First-principles data

At the PET-OMat-S (machine-learned potential) level, rhombohedral Zr₂WC₂ in R3m, no. 160 shows a C44 of 107.0 GPa, a Hill-averaged Poisson ratio of 0.267, a polycrystalline P-wave velocity of 6.233 km s⁻¹, a polycrystalline shear wave velocity of 3.515 km s⁻¹ and a Θ_D (elastic) of 483.5 K. According to PET-OMAD-S (machine-learned potential), Ge5SnS4Se2 in P-3m1 has a C44 of 54.92 GPa, a Hill-averaged Poisson ratio of 0.294, a polycrystalline P-wave velocity of 4.544 km s⁻¹, a polycrystalline shear wave velocity of 2.456 km s⁻¹ and a Θ_D (elastic) of 297.9 K. At the MACE-MPA-0 (machine-learned potential) level, YNiLiSi2 in I-4m2 shows a C44 of 80.20 GPa, a Hill-averaged Poisson ratio of 0.228, a polycrystalline P-wave velocity of 6.519 km s⁻¹, a polycrystalline shear wave velocity of 3.871 km s⁻¹ and a Θ_D (elastic) of 506.6 K. At the PET-OMAD-S (machine-learned potential) level, tetragonal HfZrZn₂Cu₂Al₂ in P4̄m2, no. 115 shows a C44 of 51.69 GPa, a Hill-averaged Poisson ratio of 0.379, a polycrystalline P-wave velocity of 4.467 km s⁻¹, a polycrystalline shear wave velocity of 1.971 km s⁻¹ and a Θ_D (elastic) of 266.9 K. According to MACE-MPA-0 (machine-learned potential), tetragonal ScTiO in P4/nmm, no. 129 has a C44 of 63.97 GPa, a Hill-averaged Poisson ratio of 0.288, a polycrystalline P-wave velocity of 6.633 km s⁻¹, a polycrystalline shear wave velocity of 3.619 km s⁻¹ and a Θ_D (elastic) of 508.2 K. According to MACE-MPA-0 (machine-learned potential), tetragonal V₂WSi₂ in P4/mbm, no. 127 has a C44 of 143.4 GPa, a Hill-averaged Poisson ratio of 0.262, a polycrystalline P-wave velocity of 6.777 km s⁻¹, a polycrystalline shear wave velocity of 3.851 km s⁻¹ and a Θ_D (elastic) of 536.7 K. At the SevenNet-0 (machine-learned potential) level, tetragonal Sr₂CaZn in P4mm, no. 99 shows a C44 of 8.38 GPa, a Hill-averaged Poisson ratio of 0.290, a polycrystalline P-wave velocity of 3.148 km s⁻¹, a polycrystalline shear wave velocity of 1.713 km s⁻¹ and a Θ_D (elastic) of 167.6 K. According to PET-OMat-S (machine-learned potential), tetragonal SrMgTiPt₂ in I4̄m2, no. 119 has a C44 of 30.14 GPa, a Hill-averaged Poisson ratio of 0.338, a polycrystalline P-wave velocity of 3.831 km s⁻¹, a polycrystalline shear wave velocity of 1.896 km s⁻¹ and a Θ_D (elastic) of 228.1 K. At the DFT (PBEsol) level, cubic ScNiSn in F4̄3m, no. 216 shows a C44 of 36.55 GPa, a direction-averaged ω_p of 4.014 eV, a direction-averaged ρλ of 10.77 10⁻¹⁶ Ω m², a Hill-averaged Poisson ratio of 0.312, a polycrystalline P-wave velocity of 5.039 km s⁻¹ and a polycrystalline shear wave velocity of 2.632 km s⁻¹. At the MACE-MPA-0 (machine-learned potential) level, tetragonal LaRh₂B₂O in I4/mmm, no. 139 shows a C44 of 69.14 GPa, a Hill-averaged Poisson ratio of 0.317, a polycrystalline P-wave velocity of 5.984 km s⁻¹, a polycrystalline shear wave velocity of 3.095 km s⁻¹ and a Θ_D (elastic) of 442.8 K. According to MACE-MPA-0 (machine-learned potential), tetragonal Ir₂InPb in P4/mmm, no. 123 has a C44 of 2.36 GPa, a Hill-averaged Poisson ratio of 0.456, a polycrystalline P-wave velocity of 3.226 km s⁻¹, a polycrystalline shear wave velocity of 0.920 km s⁻¹ and a Θ_D (elastic) of 118.6 K. According to SevenNet-l3i5 (machine-learned potential), tetragonal FeCo₂Sb in I4/mmm, no. 139 has a C44 of 50.57 GPa, a Hill-averaged Poisson ratio of 0.407, a polycrystalline P-wave velocity of 4.700 km s⁻¹, a polycrystalline shear wave velocity of 1.858 km s⁻¹ and a Θ_D (elastic) of 264.4 K. According to DFT (PBEsol), Pt4Ag6LiAu in I4/mmm has a C44 of 62.46 GPa, a Hill-averaged Poisson ratio of 0.365, a polycrystalline P-wave velocity of 3.865 km s⁻¹, a polycrystalline shear wave velocity of 1.781 km s⁻¹ and a Θ_D (elastic) of 238.5 K. At the DFT (PBEsol) level, tetragonal MoRh₂Al in P4/mmm, no. 123 shows a C44 of 174.0 GPa, a direction-averaged ω_p of 5.204 eV, an intraband plasma frequency ω_p (E ∥ ab) of 5.332 eV, a bare c-axis plasma frequency ω_p,c of 4.940 eV, a direction-averaged ρλ of 13.28 10⁻¹⁶ Ω m² and an ab-plane ρ × λ of 12.57 10⁻¹⁶ Ω m². At the PET-OMAD-S (machine-learned potential) level, BaPbSSe in R3m shows a C44 of 35.71 GPa, a Hill-averaged Poisson ratio of 0.288, a polycrystalline P-wave velocity of 3.466 km s⁻¹, a polycrystalline shear wave velocity of 1.891 km s⁻¹ and a Θ_D (elastic) of 201.3 K. At the PET-OMat-S (machine-learned potential) level, hexagonal RbZnSb in P6̄m2, no. 187 shows a C44 of 8.16 GPa, a Hill-averaged Poisson ratio of 0.216, a polycrystalline P-wave velocity of 3.182 km s⁻¹, a polycrystalline shear wave velocity of 1.916 km s⁻¹ and a Θ_D (elastic) of 193.0 K. At the MACE-MPA-0 (machine-learned potential) level, Zr3Ti3Ge2P in P-62m shows a C44 of 113.1 GPa, a Hill-averaged Poisson ratio of 0.246, a polycrystalline P-wave velocity of 6.484 km s⁻¹, a polycrystalline shear wave velocity of 3.762 km s⁻¹ and a Θ_D (elastic) of 478.7 K. According to SevenNet-l3i5 (machine-learned potential), rhombohedral RbBiSe₂ in R3̄m, no. 166 has a C44 of 15.41 GPa, a Hill-averaged Poisson ratio of 0.273, a polycrystalline P-wave velocity of 2.810 km s⁻¹, a polycrystalline shear wave velocity of 1.571 km s⁻¹ and a Θ_D (elastic) of 162.3 K. According to PET-OMat-S (machine-learned potential), tetragonal V₃Ag₂ in I4/mmm, no. 139 has a C44 of 47.29 GPa, a Hill-averaged Poisson ratio of 0.369, a polycrystalline P-wave velocity of 4.582 km s⁻¹, a polycrystalline shear wave velocity of 2.090 km s⁻¹ and a Θ_D (elastic) of 282.6 K. At the CHGNet 0.3.0 (machine-learned potential) level, rhombohedral CoGaF₆ in R3̄, no. 148 shows a C44 of 27.26 GPa, a Hill-averaged Poisson ratio of 0.261, a polycrystalline P-wave velocity of 3.775 km s⁻¹, a polycrystalline shear wave velocity of 2.147 km s⁻¹ and a Θ_D (elastic) of 306.7 K. According to PET-MAD-S 1.6 (machine-learned potential), trigonal SrCd₂Bi₂ in P3̄m1, no. 164 has a C44 of 10.57 GPa, a Hill-averaged Poisson ratio of 0.308, a polycrystalline P-wave velocity of 2.769 km s⁻¹, a polycrystalline shear wave velocity of 1.459 km s⁻¹ and a Θ_D (elastic) of 151.6 K. According to SevenNet-l3i5 (machine-learned potential), CoAl5 in I4/mcm has a C44 of 33.73 GPa, a Hill-averaged Poisson ratio of 0.340, a polycrystalline P-wave velocity of 6.370 km s⁻¹, a polycrystalline shear wave velocity of 3.135 km s⁻¹ and a Θ_D (elastic) of 419.8 K. According to HSE12s, tetragonal Sr₂ScO₄ in I4/mmm, no. 139 has a C44 of 41.84 GPa, a Hill-averaged Poisson ratio of 0.294, a polycrystalline P-wave velocity of 6.446 km s⁻¹, a polycrystalline shear wave velocity of 3.479 km s⁻¹ and a Θ_D (elastic) of 470.2 K. At the DFT (PBEsol) level, rhombohedral SnPb₃Se₃Te in R3m, no. 160 shows a C44 of 12.49 GPa.